crystal; system; method; shortest bond from adsorbate Cl to surface Cu [Å]
atomic Cl adsorbed on Cu(100), with half a layer of Cl in fourfold hollows (c(2×2)); at an adsorbate coverage of 0.99 per square nanometre; vdW-DF2; 2.47